4H-SiC (P63mc), S on Si's site, 4H polytype, charge -1, spin 1/2, on the quasi-cubic site of Si, about Cs symmetry, nucleus: C with 4 Si at 1.88 to 1.89 Å, 2.96 Å from the atom with the most spin, mean of 2 alike / HSE06 / ¹³C hyperfine A-tensor eigenvalue closest to zero 20.4 MHz / ¹³C hyperfine tensor eigenvalue with the second-largest absolute value 20.5 MHz / largest-magnitude principal component of the carbon-13 HFC tensor 21.4 MHz / core polarisation term of the ¹³C isotropic HFCC 0.58 MHz
C (No. 227), beryllium on a lattice site adjacent to a single vacancy, charge -1, spin 1/2, about Cs symmetry, nucleus: C with 4 C at 1.53 to 1.54 Å, 2.43 Å from the atom with the most spin, mean of 2 alike / HSE06 / ¹³C hyperfine A-tensor eigenvalue closest to zero 22.5 MHz / ¹³C hyperfine tensor eigenvalue with the second-largest absolute value 22.7 MHz / largest-magnitude principal component of the carbon-13 HFC tensor 35.2 MHz / core polarisation term of the ¹³C isotropic HFCC -3.98 MHz